Calculated properties

tetragonal BaCu₃O₄ in P4/mmm / HSE06 / computed direct band gap: 2.60 eV
tetragonal LiMnO₂ in I4₁/a / r2SCAN+U / computed direct band gap: 1.54 eV